DFT results

Crystal & Space group & Case & Functional & Remark & Result \\
\hline
K2N2O5 & P1 & - & B3PW91 & - & calculated largest energy gap near the Fermi level 4.537 eV; calculated energy gap between occupied and unoccupied states 4.537 eV \\
Ga$_2$Y$_4$N(001) slab & I4/mmm & thickness t = 14.8 Å & LDA & - & work function φ 3.0 eV \\
Al$_{25}$Sc$_2$Ti$_9$ & Cm & close dopant pair & BEEF-vdW & doubtful: it includes the strain energy of another functional's geometry & pair association energy (negative favors association) 0.546 eV \\
IrTaSi & Pnma & Hf at the Ta position, 25% Hf substitution & r2SCAN & - & lattice parameter a 6.420 Å; unit-cell parameter b 3.817 Å; lattice parameter c 7.297 Å; average distance from the impurity site to the 15 nearest atoms 2.976 Å; relative change in volume per atom 1.571 % \\
Co5Ag3 & Imm2 & (100) surface, 6.6 Å film & r2SCAN & - & DOS within ~0.2 eV of E$_F$ 0.559 states/eV per atom; spin polarisation near the Fermi level -52.32 %; max. atomic spin moment m$_s$ 2.157 μB \\
CuLaBaS$_2$Se & Cmcm & Cl at the Se position, 1 of 6 replaced & r2SCAN & - & lattice parameter a 4.179 Å; unit-cell parameter b 13.91 Å; lattice parameter c 11.07 Å; average distance from the impurity site to the 2 nearest atoms 3.029 Å; relative change in volume per atom 0.083 % \\
Mg5In4Al & P4/mmm & (101) surface, 9.4 Å film & MS-PBEl & doubtful: it includes the strain energy of another functional's geometry & γ$_{surf}$ 0.7 J m⁻² \\
GaIn$_7$Se$_8$ & - & neutral antisite Se on the In sublattice (site 1 of 3) in a sheet, 32 atoms per supercell, pure elements as reference & r2SCAN & - & defect formation energy 2.5 eV \\
Na$_3$BrI$_2$ & I4/mmm & - & PBEsol & doubtful & harmonic mean of the directional hole effective masses 0.842 m₀ \\
Bi$_2$Ti & - & (101) slab, approximately 9 Å thick, with Sb on the outermost Bi sites & mBEEF & - & DOS within ~0.2 eV of E$_F$ 0.661 states/eV per atom \\
Cu$_3$YP$_2$ & C2/m & - & PET-OMat-S (machine-learned potential) & - & G$_H$ 36.82 GPa; Young's modulus E in the Hill approximation 95.83 GPa; Poisson's ratio from the Hill-averaged bulk and shear moduli 0.301; longitudinal wave speed c$_L$ in a polycrystal 4.529 km s⁻¹; S-wave velocity of the polycrystalline material 2.415 km s⁻¹; elastic-constant Debye temperature T$_D$ 325.9 K \\
CuLaSTe & P2$_1$/c & - & vdW-DF3-opt1 & - & calculated bandgap energy 0.4 eV \\
Ni$_2$PtFe & P4/mmm & Al at the Ni position, 1 of 16 replaced & PBEsol & - & substitutional energy -1.2 eV \\
Ta2GaC MAX phase & P63/mmc & Bi substituting for Ta, 1 in 16 & r2SCAN & - & DOS within ~0.4 eV of E$_F$ 0.343 states/eV per atom \\
Mg2ZrRh & I4/mmm & (100) surface, 4.3 Å film & HSE06 & - & work function φ 3.6 eV \\
Al$_8$TiHf$_3$ & R3m & Sc at the Ti position, 1 of 4 replaced & r2SCAN & - & DOS within ~0.4 eV of E$_F$ 0.354 states/eV per atom \\